First-principles data

Task: estimate the DFT-PBEsol result for the Ag$_\text{Co}$ defect in cobalt disilicide in Fm-3m (remark: not checked against measurements).
Answer: ΔE$_{f}$ relative to the most stable Ag site (Co-rich limit set by E$_{f}$ = 0 for a native defect) 0.00 eV, ΔE$_{f}$ relative to the most stable Ag site (Si-rich limit set by E$_{f}$ = 0 for a native defect) 0.00 eV and formation energy relative to the most stable Ag site, at the midpoint of the chemical potential range 0.00 eV